Computed values

| Formula | Case | Theory | Remark | ΔE of reaction with adsorbates at infinite separation [eV] |
|---|---|---|---|---|
| step in which adsorbed NH3 and adsorbed F react to give adsorbed NH2 and adsorbed HF on Al/Ru-terminated RuAl(110) | - | RPBE//rev-vdW-DF2 | not checked against measurements | 0.92 |
| the reaction CO2* → CO* + O* on Ir(211) precovered with 9.1 O per nm² | 1.09 nm² cell | rev-vdW-DF2 | not checked against measurements; the layer rearranges into a higher form than its reference, and a lower one may exist; the layer has a lower arrangement that the search missed; the search may have missed a lower arrangement of the layer | 0.40 |
| reaction CCCCC* → CCC* + C2* on Al/Cu-terminated θ-CuAl2(101) | - | RPBE//rev-vdW-DF2 | not checked against measurements; the surface itself rearranges | 0.67 |
| reaction Si3H8* → SiH3SiH2* + SiH3* on Ni-terminated δ-Ni2Si(100) (axes b < a < c) precovered with 5.7 CO per nm² | cell cross-section 1.05 nm^2 | rev-vdW-DF2 | not checked against measurements; the layer rearranges into a higher form than its reference, and a lower one may exist; it may split as it lands | -1.31 |